{"compound": "tetragonal Ca3Mg2Al", "space_group": "P4/mmm, no. 123", "system": "(110) surface, 5.4 Å film", "method": "mTASK", "DOS within ~0.2 eV of EF [states/eV per atom]": 0.635}
{"compound": "rhombohedral AgSn2Sb", "space_group": "R-3m, no. 166", "method": "r2SCAN+SOC", "DOS within ~0.2 eV of EF [states/eV per atom]": 0.403, "average Fermi velocity [10⁵ m/s]": 9.714}
{"compound": "hexagonal Sc3Pd2Al3Si", "space_group": "P-62m, no. 189", "system": "(10-10) surface, 18.4 Å film", "method": "PBEsol", "DOS within ~0.2 eV of EF [states/eV per atom]": 0.492}
{"compound": "Ti6Ru5Ir", "space_group": "Immm", "system": "(001) surface, 12.9 Å film", "method": "HSE06", "DOS within ~0.2 eV of EF [states/eV per atom]": 0.417}
{"compound": "Ni3InAl2", "space_group": "P4/mmm", "system": "(110) surface, 6.2 Å film", "method": "HSE06", "remark": "doubtful", "DOS within ~0.2 eV of EF [states/eV per atom]": 0.429}
{"compound": "hexagonal Mg5Cu", "space_group": "P-62m, no. 189", "system": "(10-10) surface, 4.6 Å film", "method": "TM", "remark": "doubtful", "DOS within ~0.2 eV of EF [states/eV per atom]": 0.510}
{"compound": "ScZr4Ru5", "space_group": "P4/mmm", "method": "HSE06", "DOS within ~0.2 eV of EF [states/eV per atom]": 0.209}
{"compound": "orthorhombic Co4Ni3", "space_group": "Immm, no. 71", "system": "(100) surface, 4.9 Å film", "method": "vdW-DF2", "DOS within ~0.2 eV of EF [states/eV per atom]": 1.265, "spin polarisation near the Fermi level [%]": -74.40, "largest on-site spin moment [Bohr magnetons]": 1.797}
{"compound": "rhombohedral Y2NO", "space_group": "R-3m, no. 166", "system": "(10-10) surface, 9.8 Å film", "method": "PBEsol", "DOS within ~0.2 eV of EF [states/eV per atom]": 0.271}
{"compound": "tetragonal Sr2Ca2In2N", "space_group": "I41/amd, no. 141", "system": "(110) surface, 9.1 Å film", "method": "r2SCAN", "DOS within ~0.2 eV of EF [states/eV per atom]": 0.361}
{"compound": "cubic Mg2RhAu", "space_group": "Fm-3m, no. 225", "system": "(110) surface, 8.9 Å film", "method": "HSE06", "DOS within ~0.2 eV of EF [states/eV per atom]": 0.323}
{"compound": "Pt6Cu5Sb", "system": "thin (001)-oriented layer, about 12 Å thick (on the ordered crystal's own axes), with Ni for the outermost Cu", "method": "SOGGA", "DOS within ~0.2 eV of EF [states/eV per atom]": 0.901, "spin polarisation near the Fermi level [%]": -20.41, "largest on-site spin moment [Bohr magnetons]": 0.439}
{"compound": "rhombohedral VZrCN", "space_group": "R-3m, no. 166", "method": "PBEsol", "DOS within ~0.2 eV of EF [states/eV per atom]": 0.475, "GH [GPa]": 153.4, "Young's modulus (Voigt–Reuss–Hill average) [GPa]": 389.2, "elastic stiffness c11 [GPa]": 499.3, "elastic stiffness c12 [GPa]": 151.5, "elastic stiffness c13 [GPa]": 187.4}
{"compound": "L21 NbNi2Sn", "system": "(110) surface, 6.5 Å film", "method": "PBEsol", "DOS within ~0.2 eV of EF [states/eV per atom]": 0.968}
{"compound": "monoclinic Ta5Cu", "space_group": "C2/m, no. 12", "method": "optB88-vdW", "DOS within ~0.2 eV of EF [states/eV per atom]": 0.834}
{"compound": "rhombohedral copper peroxide (CuO2)", "space_group": "R-3m, no. 166", "system": "isolated sheet, 4 layers", "method": "r2SCAN+D3(BJ)", "DOS within ~0.2 eV of EF [states/eV per atom]": 1.044}
{"compound": "monoclinic CrFe2Pd8", "space_group": "C2/m, no. 12", "system": "(001) surface, 11.6 Å film", "method": "HISS", "remark": "not the ground state", "DOS within ~0.2 eV of EF [states/eV per atom]": 0.261, "spin polarisation near the Fermi level [%]": -18.45, "largest on-site spin moment [Bohr magnetons]": 3.637}
{"compound": "tetragonal LaNiCuSi2", "space_group": "P4/nmm, no. 129", "system": "(100) surface, 4.1 Å film", "method": "optPBE-vdW", "DOS within ~0.2 eV of EF [states/eV per atom]": 0.462}
{"compound": "trigonal Nb2CN", "space_group": "P3m1, no. 156", "system": "(11-20) surface, 7.7 Å film", "method": "r2SCAN", "DOS within ~0.2 eV of EF [states/eV per atom]": 0.448}
{"compound": "monoclinic Zr3Cr2N5", "space_group": "C2/m, no. 12", "method": "r2SCAN", "DOS within ~0.2 eV of EF [states/eV per atom]": 0.342, "spin polarisation near the Fermi level [%]": 9.62, "largest on-site spin moment [Bohr magnetons]": 2.516}
{"compound": "hexagonal NbIr3", "space_group": "P63/mmc, no. 194", "system": "(10-10) surface, 9.6 Å film", "method": "r2SCAN", "DOS within ~0.2 eV of EF [states/eV per atom]": 0.804}
{"compound": "orthorhombic SrZnGa2Sn", "space_group": "Imm2, no. 44", "system": "(100) surface, 6.7 Å film", "method": "HSE06", "remark": "doubtful", "DOS within ~0.2 eV of EF [states/eV per atom]": 0.420}
{"compound": "Ta4Mo3", "space_group": "R-3m", "system": "(0001) surface, 13.1 Å film", "method": "optB88-vdW", "DOS within ~0.2 eV of EF [states/eV per atom]": 0.858}
{"compound": "tetragonal Ca2AuGa", "space_group": "P4/mmm, no. 123", "system": "(110) surface, 7.6 Å film", "method": "mBEEF", "DOS within ~0.2 eV of EF [states/eV per atom]": 0.705}